Compound & Space group & Case & Functional & Average outward relaxation of the first-neighbor shell around the defect [Å] & Largest displacement magnitude among host-lattice atoms [Å] \\
\hline
La2Nb2O5S2 & I4/mmm & neutral vacant Nb site (Va_Nb), supercell of 33 atoms & DFT (r2SCAN) & 0.207 & 0.280 \\